compound	space group	system	method	remark	result
baddeleyite-type hafnium oxide	-	nearest-neighbor Lu(Hf)–Lu(Hf) pair, total spin moment of 0 μB in the 0 charge state and 1 μB in the -1 charge state, with a metastable structure in the -1 charge state	HISS	one charge is never the lowest (negative U); the carrier changes its orbital on the way; one vibration describes it poorly; from an extrapolated curve; such barriers missed their lab check, and real ones can be far lower	classical electron capture barrier at charge 0 from the configuration coordinate diagram 0.03 eV; Marcus barrier for electron capture in charge state 0 0.01 eV
3C-SiC	F-43m	Au on Si's site, net spin 2 μB at charge -1 and 1 μB at charge -2	DD-r2SCAN	the spin is unsure; such barriers missed their lab check, and real ones can be far lower	classical electron capture barrier at charge -1 from the configuration coordinate diagram 0.00 eV; Marcus barrier for electron capture in charge state -1 0.00 eV